crystal; system; method; remark; result
(110) face of bare niobium; ordered monolayer of the carboxylic acid C19H38O2 (R-COOH → RCOO* + ½ H2, R = octadecyl), packing density 3.72 molecules/nm², 2 per supercell; rev-vdW-DF2; a carboxylate has bent over, and binds through its carbon too; "number of gauche defects in the chains 0 per cell; average number of molecule–surface bonds 8 per molecule; average O(molecule)–Nb(surface) bond distance 2.22 Å; average C(molecule)–Nb(surface) bond distance 2.50 Å"
bare (110) surface of NiAl; ordered monolayer of the carboxylic acid C7H5F9O2 (R-COOH → RCOO* + ½ H2, R = 1H,1H,2H,2H-perfluorohexyl), packing density 2.89 molecules/nm², 1 per supercell; rev-vdW-DF2; -; "number of gauche defects in the chains 0 per cell; average number of molecule–surface bonds 2 per molecule; average O(molecule)–Al(surface) bond distance 1.90 Å"
bare Ir(111); ordered monolayer of the alkyne C10H18 (R-C≡CH → RCC* + ½ H2, R = octyl), 4.49 molecules per nm², 2 per cell; rev-vdW-DF2; -; "number of gauche defects in the chains 0 per cell; average number of molecule–surface bonds 5 per molecule; average C(molecule)–Ir(surface) bond distance 2.13 Å"
uncoated rutile-phase SnO2(110); ordered monolayer of the carboxylic acid C19H38O2 (R-COOH → RCOO* + H*, R = octadecyl, H* on a surface anion), packing density 4.66 molecules/nm², 2 per supercell; rev-vdW-DF2; "sensitive to the slab's thickness; not every molecule is bonded to the surface; protons moved, so the layer isn't quite the equation's product"; "number of gauche defects in the chains 0 per cell; average number of molecule–surface bonds 1 per molecule; average O(molecule)–Sn(surface) bond distance 2.17 Å"
(111) face of bare nickel; ordered monolayer of the thiol C11H25NS (R-SH → RS* + ½ H2, R = 11-aminoundecyl), packing density 4.81 molecules/nm², 1 per supercell; rev-vdW-DF2; -; "number of gauche defects in the chains 0 per cell; average number of molecule–surface bonds 3 per molecule; average S(molecule)–Ni(surface) bond distance 2.18 Å"
bare GaN(10-10); ordered monolayer of the alcohol C18H38O (R-OH → RO* + H*, R = octadecyl, H* on a surface anion), 4.06 molecules per nm², 2 per cell; rev-vdW-DF2; -; "number of gauche defects in the chains 0 per cell; average number of molecule–surface bonds 1 per molecule; average O(molecule)–Ga(surface) bond distance 1.85 Å"
bare Pt(111); ordered monolayer of the amine C8H19N (R-NH2 → RNH2*, R = octyl), 5 molecules per nm², 1 per cell; rev-vdW-DF2; -; "number of gauche defects in the chains 0 per cell; average number of molecule–surface bonds 1 per molecule; d(N_mol–Pt_surf) 2.17 Å"
bare θ-TaN(0001), ending in Ta; ordered monolayer of the carboxylic acid C11H5F17O2 (R-COOH → RCOO* + ½ H2, R = 1H,1H,2H,2H-perfluorodecyl), 3.36 molecules per nm², 1 per cell; rev-vdW-DF2; a carboxylate has bent over, and binds through its carbon too; "number of gauche defects in the chains 0 per cell; average number of molecule–surface bonds 9 per molecule; average O(molecule)–Ta(surface) bond distance 2.25 Å; average C(molecule)–Ta(surface) bond distance 2.46 Å"
(110) face of bare tantalum; ordered monolayer of the thiol C11H22S (R-SH → RS* + ½ H2, R = undec-10-enyl), packing density 4.35 molecules/nm², 1 per supercell; rev-vdW-DF2; -; "number of gauche defects in the chains 0 per cell; average number of molecule–surface bonds 4 per molecule; average S(molecule)–Ta(surface) bond distance 2.59 Å"
(110) face of bare copper; ordered monolayer of the thiol C4H10S (R-SH → RS* + ½ H2, R = butyl), packing density 4.46 molecules/nm², 2 per supercell; rev-vdW-DF2; without the metal adatoms that real thiolates bind; "number of gauche defects in the chains 0 per cell; average number of molecule–surface bonds 2 per molecule; average S(molecule)–Cu(surface) bond distance 2.24 Å"
bare TiN(100); ordered monolayer of the alcohol C8H18O (R-OH → RO* + ½ H2, R = octyl), 4.48 molecules per nm², 2 per cell; rev-vdW-DF2; -; "number of gauche defects in the chains 0 per cell; average number of molecule–surface bonds 1 per molecule; average O(molecule)–Ti(surface) bond distance 1.84 Å"